Simulation summary

| Compound | Space group | System | Method | A_iso(¹³C) [MHz] | ¹³C anisotropic hyperfine parameter b (A∥ = a + 2b) [MHz] | Integrated spin magnetization in the atom's Voronoi volume [electrons] | N_s↑ − N_s↓ in the atom's PAW sphere [electrons] | l = 1 component of the spin population in the atom's PAW sphere [electrons] |
|---|---|---|---|---|---|---|---|---|
| C | Fd-3m | Hg at a substitutional site (Hg_C), charge +1, spin 3/2, about Td symmetry, nucleus: C with 3 C at 1.49 Å and 1 Hg at 1.94 Å, with the most spin, mean of 4 alike | HSE06 hybrid DFT | 17.8 | 16.7 | 0.418 | 0.017 | 0.279 |